PBEsol+D3(BJ) gives Ba2ZrTiO6 [P4/mmm] (at 4 GPa) an atomic volume of 13.0 Å^3/atom.

MACE-MPA-0 (machine-learned potential) predicts that Pb2SSe [Imma] has an E_f of -0.56 eV/atom.